{"compound": "V5W4Pd", "space_group": "P4/mmm", "method": "DFT (r2SCAN)", "Fermi-level density of states [per eV per atom]": 0.80}
{"compound": "ZrNb2C2", "space_group": "No. 71", "method": "DFT (r2SCAN)", "Fermi-level density of states [per eV per atom]": 0.29}
{"compound": "Pt2AsTe", "space_group": "No. 160", "method": "r2SCAN+rVV10", "Fermi-level density of states [per eV per atom]": 0.38}
{"compound": "RuPt2Al3", "space_group": "No. 123", "method": "DFT (r2SCAN)", "Fermi-level density of states [per eV per atom]": 0.22}
{"compound": "La2Zn4Al3Sn", "space_group": "No. 115", "method": "DFT (r2SCAN)", "Fermi-level density of states [per eV per atom]": 0.29}
{"compound": "Ca3PdAl3Si2", "space_group": "No. 189", "method": "DFT (r2SCAN)", "Fermi-level density of states [per eV per atom]": 0.35}
{"compound": "CoPt2", "space_group": "I41/amd", "method": "DFT (r2SCAN)", "Fermi-level density of states [per eV per atom]": 0.80}
{"compound": "ScZrCo", "space_group": "No. 8", "method": "DFT (r2SCAN)", "Fermi-level density of states [per eV per atom]": 0.74}
{"compound": "ZrPdIn", "space_group": "No. 194", "method": "DFT (r2SCAN)", "Fermi-level density of states [per eV per atom]": 0.50}
{"compound": "Zr2GaBi3", "space_group": "No. 115", "method": "DFT (r2SCAN)", "Fermi-level density of states [per eV per atom]": 0.40}
{"compound": "ScAu8Ga2", "space_group": "C2/m", "method": "DFT (r2SCAN)", "Fermi-level density of states [per eV per atom]": 0.19}
{"compound": "Ca2Ag2Sn", "space_group": "No. 15", "method": "DFT (r2SCAN)", "Fermi-level density of states [per eV per atom]": 0.24}
{"compound": "BaCaB12", "space_group": "Fm-3m", "method": "DFT (r2SCAN)", "Fermi-level density of states [per eV per atom]": 0.011}
{"compound": "Pd12Cu6Al", "space_group": "No. 148", "method": "DFT (r2SCAN)", "Fermi-level density of states [per eV per atom]": 0.63}
{"compound": "MgPd6Si4", "space_group": "No. 187", "method": "DFT (r2SCAN)", "Fermi-level density of states [per eV per atom]": 0.29}
{"compound": "AuIn2Ga", "space_group": "R3m", "method": "DFT (r2SCAN)", "Fermi-level density of states [per eV per atom]": 0.34}